Compound & Case & Theory & Remark & C_Q(¹⁷O) [MHz] \\
\hline
glassy InGaZnO₄ & O atom (bonded to 2 In and 1 Zn; 3.77 Å from the defect) at interstitial H (charge +1; as a hydroxyl; nearest metals Zn at 2.2 Å, In at 2.5 Å, In at 2.6 Å, Ga at 2.6 Å and In at 2.7 Å) & LAK on r²SCAN geometries & such values missed their lab check; a learned potential made the glass & 3.07 \\